Computed values

Crystal, System, Functional, Remark, Shortest bond length between an H atom of the adsorbate and an Hf atom of the surface [Å], Largest change in Si-H bond length on adsorption [Å], Largest change in Si-N bond length on adsorption [Å]
"trisilylamine adsorbed on fluorinated monoclinic HfO2(-111), with 18.3 F per nm²", "coverage 0.76 per nm², intact", r2SCAN+rVV10, "the surface is metastable, as it has a lower form; a bond of the surface opens", 2.14, 0.040, -0.032